{"formula": "non-crystalline Ga2O3", "case": "O atom (bonded to 3 Ga; 4.00 Å from the defect) (the higher in shift of 2 such) at interstitial H (charge -1; as a hydroxyl; nearest metals Ga at 2.4 Å, Ga at 2.6 Å, Ga at 3.0 Å, Ga at 3.4 Å and Ga at 3.4 Å)", "xc": "r2SCAN", "remark": "not checked against measurements; a learned potential made the glass; metals trap two of the electrons; includes a lasting rearrangement of the glass; without the cell's charged background, about 0.2 eV higher per unit of positive charge; with the core hole its sign may differ", "initial-state O 1s binding-energy shift (relative to its element's mean in the defect-free film) [eV]": 0.73, "initial-state O 1s binding-energy shift (relative to the same atom without the defect) [eV]": 0.12}
{"formula": "Ga-Zn-O in the amorphous phase (Ga:Zn at. ratio 1:5)", "case": "O atom (bonded to 1 Ga and 3 Zn; to 1 Ga and 2 Zn without the defect; 3.61 Å from the defect) at interstitial H (charge -1; as a hydroxyl; nearest metals Zn at 2.4 Å, Zn at 2.5 Å, Zn at 2.5 Å, Zn at 2.6 Å and Ga at 2.8 Å)", "xc": "r2SCAN", "remark": "not checked against measurements; a learned potential made the glass; metals trap two of the electrons, and in HSE06 such forms are almost never as stable as charge +1; includes a lasting rearrangement of the glass; without the cell's charged background, about 0.2 eV higher per unit of positive charge; with the core hole its sign may differ", "initial-state O 1s binding-energy shift (relative to its element's mean in the defect-free film) [eV]": -0.35, "initial-state O 1s binding-energy shift (relative to the same atom without the defect) [eV]": -0.03}
{"formula": "amorphous indium gallium zinc oxide with an atomic ratio of In:Ga:Zn = 1:4:1", "case": "O atom (bonded to 2 Ga and 1 Zn; 3.29 Å from the defect) at interstitial H (charge -1; as H on metal; nearest metals Ga at 1.6 Å, Zn at 1.8 Å, Ga at 2.8 Å, Ga at 2.9 Å and Ga at 3.0 Å)", "xc": "r2SCAN", "remark": "not checked against measurements; a learned potential made the glass; usually not the lowest form at this charge; without the cell's charged background, about 0.2 eV higher per unit of positive charge; with the core hole its sign may differ", "initial-state O 1s binding-energy shift (relative to its element's mean in the defect-free film) [eV]": -0.97, "initial-state O 1s binding-energy shift (relative to the same atom without the defect) [eV]": -0.43}
{"formula": "In-Zn-O in the amorphous phase (In:Zn at. ratio 1:1)", "case": "O atom (bonded to 4 Zn; 3.49 Å from the defect) at an O vacancy (charge +2; the missing O was bonded to 1 In and 2 Zn; nearest metals Zn at 2.0 Å, In at 2.1 Å, Zn at 2.4 Å, Zn at 3.4 Å and Zn at 3.4 Å)", "xc": "r2SCAN", "remark": "not checked against measurements; a learned potential made the glass; includes a lasting rearrangement of the glass; without the cell's charged background, about 0.2 eV higher per unit of positive charge; with the core hole its sign may differ", "initial-state O 1s binding-energy shift (relative to its element's mean in the defect-free film) [eV]": 0.23, "initial-state O 1s binding-energy shift (relative to the same atom without the defect) [eV]": 0.18}
{"formula": "In-Zn-O in the amorphous phase (In:Zn at. ratio 1:2)", "case": "O atom (bonded to 2 In and 2 Zn; 3.01 Å from the defect) at interstitial H (charge -1; as H on metal; nearest metals Zn at 1.6 Å, Zn at 1.7 Å, Zn at 3.2 Å, Zn at 3.2 Å and Zn at 3.2 Å)", "xc": "r2SCAN", "remark": "not checked against measurements; a learned potential made the glass; usually not the lowest form at this charge; without the cell's charged background, about 0.2 eV higher per unit of positive charge; with the core hole its sign may differ", "initial-state O 1s binding-energy shift (relative to its element's mean in the defect-free film) [eV]": 0.21, "initial-state O 1s binding-energy shift (relative to the same atom without the defect) [eV]": -0.13}
{"formula": "amorphous indium gallium zinc oxide with an atomic ratio of In:Ga:Zn = 3:1:1", "case": "O atom (bonded to 3 In; 3.30 Å from the defect) at an O vacancy (charge 0; the missing O was bonded to 1 In and 2 Ga; nearest metals In at 1.4 Å, Ga at 1.8 Å, Ga at 2.3 Å, In at 3.5 Å and In at 3.5 Å)", "xc": "r2SCAN", "remark": "not checked against measurements; a learned potential made the glass; it may ionize in a larger cell; with the core hole its sign may differ", "initial-state O 1s binding-energy shift (relative to its element's mean in the defect-free film) [eV]": -0.30, "initial-state O 1s binding-energy shift (relative to the same atom without the defect) [eV]": -0.10}
{"formula": "Ga-Zn-O in the amorphous phase (Ga:Zn at. ratio 1:1)", "case": "O atom (bonded to 2 Ga and 1 Zn; 3.14 Å from the defect) at an O vacancy (charge 0; the missing O was bonded to 2 Ga and 1 Zn; nearest metals Ga at 1.4 Å, Zn at 1.9 Å, Ga at 2.0 Å, Ga at 3.3 Å and Ga at 3.4 Å)", "xc": "r2SCAN", "remark": "not checked against measurements; a learned potential made the glass; with the core hole its sign may differ", "initial-state O 1s binding-energy shift (relative to its element's mean in the defect-free film) [eV]": -0.25, "initial-state O 1s binding-energy shift (relative to the same atom without the defect) [eV]": -0.34}
{"formula": "In-Ga-O in the amorphous phase (In:Ga at. ratio 2:1)", "case": "O atom (bonded to 1 In and 2 Ga; to 2 In and 2 Ga without the defect; 3.51 Å from the defect) at interstitial H (charge -1; as a hydroxyl; nearest metals Ga at 2.5 Å, In at 2.5 Å, In at 2.9 Å, In at 2.9 Å and Ga at 2.9 Å)", "xc": "r2SCAN", "remark": "not checked against measurements; a learned potential made the glass; metals trap two of the electrons, and in HSE06 such forms are almost never as stable as charge +1; includes a lasting rearrangement of the glass; without the cell's charged background, about 0.2 eV higher per unit of positive charge; with the core hole its sign may differ", "initial-state O 1s binding-energy shift (relative to its element's mean in the defect-free film) [eV]": 0.15, "initial-state O 1s binding-energy shift (relative to the same atom without the defect) [eV]": -0.69}
{"formula": "amorphous indium gallium zinc oxide with an atomic ratio of In:Ga:Zn = 3:2:1", "case": "O atom (bonded to 1 In and 2 Ga; to 2 In and 2 Ga without the defect; 2.66 Å from the defect) at an O vacancy (charge +2; the missing O was bonded to 1 In, 2 Ga and 1 Zn; nearest metals In at 2.3 Å, Ga at 2.3 Å, Ga at 2.4 Å, Zn at 2.9 Å and Ga at 3.0 Å)", "xc": "r2SCAN", "remark": "not checked against measurements; a learned potential made the glass; without the cell's charged background, about 0.2 eV higher per unit of positive charge; with the core hole its sign may differ", "initial-state O 1s binding-energy shift (relative to its element's mean in the defect-free film) [eV]": 0.56, "initial-state O 1s binding-energy shift (relative to the same atom without the defect) [eV]": 0.11}
{"formula": "In-Zn-O in the amorphous phase (In:Zn at. ratio 5:1)", "case": "O atom (bonded to 3 In and 1 Zn; 3.03 Å from the defect) at an O vacancy holding one H (charge +1; as H on metal; the missing O was bonded to 3 In; nearest metals In at 1.9 Å, In at 2.0 Å, In at 2.1 Å, In at 3.6 Å and In at 3.7 Å)", "xc": "r2SCAN", "remark": "not checked against measurements; a learned potential made the glass; without the cell's charged background, about 0.2 eV higher per unit of positive charge; with the core hole its sign may differ", "initial-state O 1s binding-energy shift (relative to its element's mean in the defect-free film) [eV]": 0.25, "initial-state O 1s binding-energy shift (relative to the same atom without the defect) [eV]": 0.24}
{"formula": "In-Ga-O in the amorphous phase (In:Ga at. ratio 1:2)", "case": "O atom (neighbours Ga at 1.91 Å (which has 4 O), Ga at 1.95 Å (4 O), In at 2.15 Å (5 O); 1.7 Å from the defect) at an O vacancy (charge +2; the missing O was bonded to 1 In and 2 Ga; nearest metals Ga at 1.8 Å, In at 2.1 Å, Ga at 2.6 Å, Ga at 3.2 Å and In at 3.3 Å)", "xc": "r2SCAN", "remark": "not checked against measurements; a learned potential made the glass; includes a lasting rearrangement of the glass; without the cell's charged background, about 0.2 eV higher per unit of positive charge; with the core hole its sign may differ", "initial-state O 1s binding-energy shift (relative to its element's mean in the defect-free film) [eV]": 0.77, "initial-state O 1s binding-energy shift (relative to the same atom without the defect) [eV]": 0.90}
{"formula": "In-Ga-O in the amorphous phase (In:Ga at. ratio 1:5)", "case": "O atom (bonded to 1 In and 2 Ga; 3.25 Å from the defect) at an O vacancy (charge 0; the missing O was bonded to 3 Ga; nearest metals Ga at 1.5 Å, Ga at 1.8 Å, Ga at 2.4 Å, Ga at 2.9 Å and In at 3.6 Å)", "xc": "r2SCAN", "remark": "not checked against measurements; a learned potential made the glass; with the core hole its sign may differ", "initial-state O 1s binding-energy shift (relative to its element's mean in the defect-free film) [eV]": -0.19, "initial-state O 1s binding-energy shift (relative to the same atom without the defect) [eV]": -0.33}
{"formula": "Ga-Zn-O in the amorphous phase (Ga:Zn at. ratio 5:1)", "case": "O atom (bonded to 3 Ga; 2.60 Å from the defect) (the higher in shift of 2 such) at an O vacancy with one H 2.4 Å away (charge -1; as H on metal; the missing O was bonded to 2 Ga and 1 Zn; the metals nearest to the vacant site are Ga at 1.5 Å, Zn at 1.7 Å, Ga at 2.1 Å, Ga at 2.6 Å and Ga at 2.9 Å)", "xc": "r2SCAN", "remark": "not checked against measurements; a learned potential made the glass; metals trap two of the electrons; without the cell's charged background, about 0.2 eV higher per unit of positive charge; with the core hole its sign may differ", "initial-state O 1s binding-energy shift (relative to its element's mean in the defect-free film) [eV]": 0.18, "initial-state O 1s binding-energy shift (relative to the same atom without the defect) [eV]": -0.02}
{"formula": "amorphous indium gallium zinc oxide with an atomic ratio of In:Ga:Zn = 1:3:6", "case": "O atom (bonded to 2 In and 2 Zn; 3.72 Å from the defect) at interstitial H (charge -1; as a hydroxyl; nearest metals Zn at 2.2 Å, Zn at 2.4 Å, Ga at 2.4 Å, Zn at 2.7 Å and Zn at 2.8 Å)", "xc": "r2SCAN", "remark": "not checked against measurements; a learned potential made the glass; metals trap two of the electrons, and in HSE06 such forms are almost never as stable as charge +1; includes a lasting rearrangement of the glass; without the cell's charged background, about 0.2 eV higher per unit of positive charge; with the core hole its sign may differ", "initial-state O 1s binding-energy shift (relative to its element's mean in the defect-free film) [eV]": 0.11, "initial-state O 1s binding-energy shift (relative to the same atom without the defect) [eV]": 0.03}
{"formula": "amorphous indium gallium zinc oxide with an atomic ratio of In:Ga:Zn = 4:1:1", "case": "O atom (bonded to 3 In and 1 Ga; to 2 In and 1 Ga without the defect; 3.03 Å from the defect) at interstitial H (charge -1; as a hydroxyl; nearest metals In at 2.5 Å, In at 2.7 Å, In at 2.8 Å, In at 3.2 Å and In at 3.3 Å)", "xc": "r2SCAN", "remark": "not checked against measurements; a learned potential made the glass; metals trap two of the electrons, and in HSE06 such forms are almost never as stable as charge +1; includes a lasting rearrangement of the glass; without the cell's charged background, about 0.2 eV higher per unit of positive charge; with the core hole its sign may differ", "initial-state O 1s binding-energy shift (relative to its element's mean in the defect-free film) [eV]": 0.35, "initial-state O 1s binding-energy shift (relative to the same atom without the defect) [eV]": 0.37}
{"formula": "reduced-density amorphous InGaZnO4 (ρ = 5.53 g cm⁻³)", "case": "O atom (bonded to 2 Ga and 1 Zn; 2.87 Å from the defect) at interstitial H (charge +1; as a hydroxyl; nearest metals Ga at 2.3 Å, Zn at 2.3 Å, Zn at 2.7 Å, Ga at 2.8 Å and In at 3.0 Å)", "xc": "r2SCAN", "remark": "not checked against measurements; a learned potential made the glass; without the cell's charged background, about 0.2 eV higher per unit of positive charge; with the core hole its sign may differ", "initial-state O 1s binding-energy shift (relative to its element's mean in the defect-free film) [eV]": 0.33, "initial-state O 1s binding-energy shift (relative to the same atom without the defect) [eV]": 0.01}